Computed values

CdHg2ZnTe4 (P-4m2), -1% biaxial strain in the (110) plane by r2SCAN meta-GGA → cell volume per atom 33.3 Å^3/atom